The (100) surface of Y5Pd4Si6 (Immm) (ending in Y5Pd4Si6 over Y5Pd4Si6) was studied in DFT (r2SCAN), where its surface energy σ equals 1.8 J m-2.

Within r2SCAN with HSE06 band edges, an Er atom occupying a Li lattice site (Er_Li) in Li7TaO6 (No. 146) (site 3a at 0 0 0) (remark: further charges may be stable; 4f levels left out) is found to have a double donor level (+1/+2) above E_v of 4.87 eV, a double donor level (+1/+2) below E_c of 1.22 eV, a donor level (0/+1) above E_v of 5.25 eV and a donor ionization energy (0/+1) of 0.84 eV.

Within DFT (r2SCAN), Gd3ScO(110) surface (No. 221) (terminated by a half-occupied layer of Gd, with GdScO beneath) is found to have a work function of 2.9 eV.

Within hybrid DFT (HSE06), a Sb-on-In antisite (Sb_In) in ordered In0.75Al0.25Sb (No. 215) (remark: further charges may be stable) is found to have a double donor level (+1/+2) above E_v of 0.43 eV, a double donor level (+1/+2) below E_c of 0.40 eV, a donor level (0/+1) above E_v of 0.75 eV and a donor ionization energy (0/+1) of 0.09 eV.

Within r2SCAN with HSE06 band edges, a Si monovacancy (V_Si) in ZnSiAsP (No. 9) (in the growth that favours it most) (remark: further charges may be stable) is found to have a formation energy E_f of the defect with charge -4 for a Fermi level at the top of the valence band of 8.26 eV.

A La monovacancy (V_La) in LaAs2 (No. 14) was studied in r2SCAN+rVV10 with HSE06 band edges (remark: further charges may be stable), where its number of unpaired electrons per defect of charge -2 equals 1 and its number of unpaired electrons per defect of charge -3 equals 0.00.

A Re atom occupying a W lattice site (Re_W) in Zn2WO4 (No. 15) (in the growth that favours it most) was studied in r2SCAN with HSE06 band edges, where its energy of defect formation with the Fermi level at the gap centre equals 2.91 eV.

Within DFT (r2SCAN), HfP2(100) surface (No. 62) (P-terminated, with P and Hf beneath) is found to have a surface energy σ of 1.4 J m-2.

Within r2SCAN+rVV10, GeAsS (No. 52) is found to have a monolayer thickness t (top to bottom atomic plane) of 3.03 Å, a monolayer strain on release from the crystal of -0.4 %, an interlayer spacing in the crystal of 5.82 Å and a distance of closest approach between atoms of different layers of 3.51 Å.

Within r2SCAN+rVV10, a random alloy of Ca4BiPO (No. 139) is found to have a volume of 24 Å³/atom.

Te vacancy in MgZnTe2 (I-42d) was studied in DD-RSH-CAM, where its transition level (0/+2) above E_v equals 1.60 eV, its transition level (0/+2) below E_c equals 1.75 eV, its acceptor ionization energy (−1/0) equals 2.49 eV, its acceptor level (−1/0) below E_c equals 0.86 eV, its double acceptor level (−2/−1) above E_v equals 2.49 eV and its double acceptor level (−2/−1) below E_c equals 0.86 eV.

Within r2SCAN+rVV10 with HSE06 band edges, a Co atom occupying a Ca lattice site (Co_Ca) in olivine-type Ca2SiSe4 (site 4a at 0 0 0) is found to have an emission bandwidth at 300 K for hole capture by a center of charge -1 of 0.27 eV.

Within r2SCAN+rVV10 with HSE06 band edges, a F atom occupying a S lattice site (F_S) in Ba3ThSe5S2 (No. 44) (in the growth that favours it most) is found to have an energy of defect formation with the Fermi level at the gap centre of 1.00 eV.

Within DFT (r2SCAN), LiAlCl4(010) surface (No. 14) (terminated by 2 Cl (out of AlCl3), with AlCl (out of AlCl3) and Cl beneath) is found to have an azimuthally averaged tensile surface stress of 0.0 N/m.

A Co atom occupying a Cd lattice site (Co_Cd) in CdSiP2 (No. 122) (in the growth that favours it most) was studied in r2SCAN with HSE06 band edges, where its energy of defect formation with the Fermi level at the gap centre equals 1.24 eV.

Y3Zn3Al2(001) surface (No. 63) (Y-terminated, with Al beneath) was studied in DFT (r2SCAN), where its work function equals 3.1 eV.

Al hopping between interstitial positions in InP (zinc-blende, q = +1) was studied in CCSD(T) embedded in RPA+ (remark: The program warned of gap_may_close; The region's orbitals weren't clearly set apart from the rest in both structures, so the two regions may not be alike), where its E_m (3D) equals 0.64 eV.

Within r2SCAN with HSE06 band edges, a H interstitial (H_i) in ilmenite-type CuVO3 (No. 148) (in the growth that favours it most) is found to have an energy of defect formation with the Fermi level at the gap centre of 0.82 eV.

Within DFT (r2SCAN), ThCr2Si2-type SrRh2As2(001) surface (As-terminated, with 2 Rh beneath) is found to have a work function of 4.5 eV.

A N atom occupying an O lattice site (N_O) in kappa-Al2O3 (site 4a at 0.02 0.82 0.13, in the growth that favours it most) was studied in r2SCAN with HSE06 band edges (remark: further charges may be stable), where its formation energy E_f of the defect with charge 0 for a Fermi level at the top of the valence band equals 2.55 eV and its formation energy E_f of the defect with charge -1 for a Fermi level at the top of the valence band equals 4.72 eV.

A native Sr interstitial (Sr_i) in Sr3B2S6 (No. 15) was studied in r2SCAN with HSE06 band edges (remark: further charges may be stable), where its number of unpaired electrons per defect of charge +2 equals 0.00 and its number of unpaired electrons per defect of charge +1 equals 1.

A N atom occupying a P lattice site (N_P) in alpha-FeP4 (site 4e at 0.35 0.11 0.15) was studied in r2SCAN with HSE06 band edges, where its full width at half maximum of the emission band at 300 K for electron capture at charge +1 equals 0.37 eV.

Within DFT (r2SCAN), a random alloy of Ti0.938Ir0.062O2 (No. 61) is found to have an avg. NN spacing (Ti–O) of 1.96 Å and an avg. NN spacing (Ir–O) of 1.99 Å.

A Li atom occupying a Ca lattice site (Li_Ca) in CaAgScS3 (No. 11) (in the growth that favours it most) was studied in r2SCAN with HSE06 band edges, where its formation energy E_f of the defect with charge 0 for a Fermi level at the top of the valence band equals 0.69 eV and its formation energy E_f of the defect with charge -1 for a Fermi level at the top of the valence band equals 0.71 eV.